First-principles data

With r2SCAN+rVV10, we obtain for the band of the bend of CH bonded to two C and Ru (mixed with the C-C stretch of CH bonded to two C and Ru; the highest in wavenumber of 5 such; 2 modes per cell) at the reacting site before the step O-Ru(C5H5)* + HCOOH → O-Ru(O2CH)* + CpH (earlier: RuCp2 binds at O-H and loses Cp as CpH) on α-cristobalite SiO2(101) with 4.9 single silanols per nm² (1.6 nm² cell) (remark: not checked against measurements) an integrated IR absorption intensity per cell, polarised along the surface normal of 0.6 km/mol.
Calculations on the band of the antisymmetric Co-C stretch of CH bonded to two C and Co (one mode per cell) at the reacting site after the step CoCp(CO)2 → Co(C5H5)(CO)* + CO* on clean Mo(110) (in-plane cell area of 1.1 nm²) with rev-vdW-DF2 (remark: not checked against measurements; the product may have lower forms) yield an integrated IR absorption intensity per cell, polarised along the surface normal of 0.1 km/mol.
Calculations on the band of the Ge-Cl stretch of Cl bonded to Ge (one mode per cell) at the reacting site after the step SiH2Cl2(g) → SiH2Cl* + Cl* (at two bonded surface atoms (bare Ge and bare Ge)) on Si(110) slab with H atoms on the remaining surface sites (in-plane cell area of 1.3 nm²) with r2SCAN+rVV10 (remark: not checked against measurements; the product may have lower forms; less sure, as it couples to atoms that were held) yield an integrated IR absorption intensity per cell, polarised along the surface normal of 6.0 km/mol.
Calculations on the band of the bend of OH bonded to Ga (the higher in wavenumber of 2 such; one mode per cell) at the reacting site before the step O-H* + Si(OEt)4 → O-Si(OEt)3* + EtOH on amorphous InGaZnO4 with 6.9 OH per nm² (1.2 nm² cell) with r2SCAN+rVV10 (remark: not checked against measurements; one small patch, and a learned potential made the glass) yield an integrated IR absorption intensity per cell, polarised along the surface normal of 19 km/mol.